{"compound": "(2×2)-O_hcp/Ru(0001) at θ_O = 0.25", "system": "F atom (bonded to C, and to Ru of the surface) of intact adsorbed CF2, adsorbed at an areal density of 0.99/nm²", "method": "r2SCAN+rVV10", "remark": "at best metastable, as a reacted form is lower", "length of the F–C bond [Å]": 1.42, "F–Ru bond length to the surface [Å]": 2.40, "Δz above the uppermost heavy atom of the adsorbate-free surface [Å]": 1.0}